YFeW2O8 (#2) by r2SCAN+U -> crystallographic density Dx 7.50 g/cm^3, signed distance to the hull of all other phases (positive above) 5 meV per atom
Y2O2(O2) (C2/m) by r²SCAN -> crystallographic density Dx 5.20 g/cm^3, signed distance to the hull of all other phases (positive above) 1 meV per atom, energy of cohesion 6.50 eV/atom
YB4 (#127) by r²SCAN -> crystallographic density Dx 4.33 g/cm^3, signed distance to the hull of all other phases (positive above) -115 meV per atom, energy of cohesion 6.44 eV/atom, electronic density of states at the Fermi level N(EF) 0.10 per eV per atom; vs experiment: density = 4.36 g/cm³ (tetragonal, theoretical (X-ray) density)
NiSi (#59) by r²SCAN -> crystallographic density Dx 6.37 g/cm^3, signed distance to the hull of all other phases (positive above) 61 meV per atom, energy of cohesion 5.07 eV/atom, electronic density of states at the Fermi level N(EF) 0.25 per eV per atom; vs experiment: NiSi (B31 (MnP type), Pnma): density = 5.86 g/cm³
PaNBr (#166) by optB86b-vdW -> crystallographic density Dx 8.19 g/cm^3, signed distance to the hull of all other phases (positive above) -154 meV per atom
Ga3AlP4 (I-42m) by r²SCAN -> crystallographic density Dx 3.67 g/cm^3, signed distance to the hull of all other phases (positive above) 3 meV per atom, energy of cohesion 3.78 eV/atom
RuGe63 (#215) by r²SCAN -> crystallographic density Dx 5.33 g/cm^3, signed distance to the hull of all other phases (positive above) 30 meV per atom, energy of cohesion 3.90 eV/atom
NbMoS4 (Pm) by rev-vdW-DF2 -> crystallographic density Dx 4.78 g/cm^3, signed distance to the hull of all other phases (positive above) 9 meV per atom, electronic density of states at the Fermi level N(EF) 0.46 per eV per atom